Q: What does r²SCAN give for Nb2MoNi [Fm-3m] (on the lattice of Nb2MoRu) (remark: doubtful: the cells may be in different spin or electronic states, so their differences needn't come from the stated change)?
A: The density of states within about 0.2 eV of the Fermi level is 1.087 states/eV per atom, the mean Fermi velocity is 3.038 10⁵ m/s, the shear modulus (Hill average) is 58.99 GPa, the Young's modulus (Hill average) is 158.3 GPa, the elastic constant C11 is 235.4 GPa and the elastic constant C12 is 133.1 GPa.

Task: estimate the PBEsol+DMFT result for Mg2RhIn [Cmcm] (+3.6% shear, axes [001] and [010]).
Answer: largest lasting moment of a d shell in the paramagnet 0.049 μB, largest instantaneous moment of a d shell 1.030 μB and mass enhancement of the quasiparticles 1.057